{"formula": "Co(0001) surface reaction Cp + O → cyclo[CCHCHCHCH] + OH (all species adsorbed)", "xc": "RPBE//rev-vdW-DF2", "remark": "not checked against measurements", "reaction energy with each species adsorbed separately [eV]": 0.93}
{"formula": "3C-SiC", "case": "O replacing C (O(C)), 1×10²⁰ cm⁻³ of defects in the +2 charge state, neglecting phonon-carrier scattering", "xc": "HSE06 (partly with r2SCAN force constants) + T-matrix and Boltzmann transport", "remark": "the same calculation in r2SCAN missed its lab check on dopants that give free carriers; the defect's scattering is probably a little low; may not be converged in the phonon mesh", "phonon thermal conductivity kph at 300 K for a Casimir length of 20 nm [W/(m·K)]": 33.0, "phonon thermal conductivity kph at 300 K for a Casimir length of 100 nm [W/(m·K)]": 79.6, "phonon thermal conductivity kph at 300 K for a Casimir length of 1000 nm [W/(m·K)]": 150}
{"formula": "N(CH3)3 adlayer on Al-terminated RuAl(100)", "case": "periodic surface cell of 1.07 square nanometres", "xc": "RPBE//rev-vdW-DF2", "remark": "not checked against measurements", "average E_ads at 0.9 adsorbates/nm², negative for exothermic adsorption [eV]": -0.18, "average E_ads at 1.9 adsorbates/nm², negative for exothermic adsorption [eV]": -0.08, "average E_ads at 2.8 adsorbates/nm², negative for exothermic adsorption [eV]": 0.00}
{"formula": "the gas-phase dissociative electron attachment e⁻ + WCp → W + Cp⁻", "xc": "PBE0-D3(BJ)//ωB97X-D3(BJ)", "remark": "not checked against measurements; a ground state's spin is unsure; a structure keeps a stray imaginary mode", "thermochemical threshold Eth(0 K) [eV]": 1.58}
{"formula": "the gas-phase dissociative ionization e⁻ + MgCl(NEt2) → Mg(NEt2)⁺ (rearranged) + Cl + 2 e⁻", "xc": "B2GP-PLYP-D3(BJ)//ωB97X-D3(BJ)", "remark": "not checked against measurements", "thermochemical threshold Eth(0 K) [eV]": 11.44}
{"formula": "a-C:H (36% H) containing one added Cu atom", "case": "net charge +1, mean of the cells", "xc": "PBEsol on r2SCAN geometries", "remark": "not checked against measurements; the glass is a bond-switching model", "Em (10 Å, from lowest-energy site) [eV]": 2.16}
{"formula": "quartz (SiO2)", "sg": "P3_221", "case": "H–F defect pair (H(i)–F(i)), charge +1, spin 1/2, about C1 symmetry, nucleus: H with 1 O at 1.01 Å, part of the defect, 4.11 Å from the atom with the most spin", "xc": "r2SCAN on HSE06 geometries", "remark": "HSE06, which gave the structure, may spread the hole too far", "isotropic ¹H HFCC a_iso [MHz]": 1.32, "T(¹H) (A∥ = A_iso + 2T) [MHz]": 1.10, "Voronoi spin population of the atom [electrons]": 0.000}
{"formula": "180° ferroelectric domain wall parallel to (100) in the polar orthorhombic (Pca2_1) phase of Hf0.5Zr0.5O2", "case": "with the tetragonal pattern kept and the polar layers in register, cations ordered in planes that alternate along c, at +2% biaxial strain across the polar axis", "xc": "r2SCAN+rVV10", "remark": "not checked against measurements", "ΔP across the domain wall with O confined to its cation tetrahedron [μC/cm2]": 92.3, "lattice expansion perpendicular to the wall plane [pm]": 6}
{"formula": "N2H4* dissociation to 2 NH2* on the Rh(111) surface covered with 7.9 NH per nm²", "case": "periodic surface cell of 1.01 square nanometres", "xc": "harmonic transition-state theory on optB88-vdW//rev-vdW-DF2", "remark": "the same calculation in rev-vdW-DF2 missed its lab check on clean surfaces' barriers; the layer rearranges into a higher form than its reference, and a lower one may exist; the barrier may be too high, as the path starts above the reactants' lowest state", "log10 k_fwd (s⁻¹) at 200 °C": 4.7, "log10 k_fwd (s⁻¹) at 300 °C": 6.1, "log10 k_fwd (s⁻¹) at 400 °C": 7.0, "log10 of the reverse rate coefficient in s⁻¹ per surface site at 300 °C, for unit coverages of the reacting species": 4.2}
{"formula": "N on O's site in amorphous In-Ga oxide (In:Ga = 1:2)", "case": "at an O site originally bonded to Ga at 1.78 Å, In at 2.05 Å, In at 2.12 Å, Fermi level at the conduction band minimum, against ½N2 and ½O2", "xc": "HSE06 (relaxed in HSE06)", "remark": "a learned potential made the glass; not checked against measurements, and a related check on crystals missed; one site in one model", "ΔEf (charge 0) [eV]": 4.67, "ΔEf (charge -1) [eV]": 4.24}
{"formula": "reaction W(N(CH3)2)* + H* → W* + HN(CH3)2* on W(110)", "xc": "harmonic transition-state theory on RPBE//rev-vdW-DF2", "remark": "the saddle is only one stage's, and another may be higher; DFT didn't follow the whole path", "log10 k_fwd (s⁻¹ per site, unit coverages) at 200 °C": 1.6, "log10 k_fwd (s⁻¹ per site, unit coverages) at 300 °C": 3.7, "log10 k_fwd (s⁻¹ per site, unit coverages) at 400 °C": 5.2, "log10 of the reverse rate coefficient in s⁻¹ per surface site at 300 °C, for unit coverages of the reacting species": 8.5}
{"formula": "pseudomorphic Mo on Fe(100)", "xc": "PBEsol", "remark": "the same calculation in r2SCAN+rVV10 missed its lab check on wetting; a layer relaxed to another structure in this method", "ΔE per atom for adding monolayer 2 from unstrained bulk metal [eV]": 0.38, "ΔE per atom for adding monolayer 3 from unstrained bulk metal [eV]": 0.43}